DFT results

Task: estimate the PBEsol result for a neutral vacancy on the Au sublattice (VAu) (next to 7 In and 1 Sn) in Au2In3Sn (space group R3m, no. 160) (supercell size: 24 atoms).
Answer: mean density of states in a window of roughly ±0.4 eV centred on E_F 0.366 states/eV per atom

Q: What does r²SCAN give for a Sb atom occupying an In lattice site (SbIn) (next to 6 Te) in In4Te3 (space group R-3m, no. 166) (substituted fraction x = 1/16)?
A: The lattice parameter along the a axis is 4.393 Å, the unit-cell parameter c is 38.90 Å, the avg. dopant–NN distance (6 neighbors) is 3.142 Å and the per-atom volume change ΔV/V_0 is 0.888 %.

Q: What does PET-MAD-S 1.6 (machine-learned potential) give for ordered Hf0.5Zr0.5Si (space group P2_1/m, no. 11)?
A: The lowest zone-centre optic mode frequency (negative when imaginary) is 112.6 cm⁻¹.

Q: What does TPSS give for a neutral vacancy on the Nb sublattice (VNb) in A15 GeNb3 (space group Pm-3n, no. 223) (supercell size: 32 atoms) (remark: doubtful)?
A: The mean density of states in a window of roughly ±0.4 eV centred on E_F is 0.909 states/eV per atom.

Q: What does HSE06 give for Cd5HgSe2Te4 (space group P3m1, no. 156)?
A: The calculated widest band gap in the vicinity of the Fermi level is 0.579 eV and the calculated occupied-unoccupied gap is 0.579 eV.

Task: estimate the r2SCAN+rVV10 result for a sheet of Nb2S5 (space group Pmmn) (1 layer).
Answer: cleavage energy E_cl 0.2 J/m²

Q: What does r2SCAN+D3(BJ) give for a two-dimensional crystal of GeSSe3Sn (space group Cm, no. 8) (2-layer stack)?
A: The calculated VBM–CBM gap is 0.5 eV.

Task: estimate the PBE0@PBE result for the (11-20) CuPt-ordered GaP0.5As0.5 surface (7.8 Å thick).
Answer: IP 5.9 eV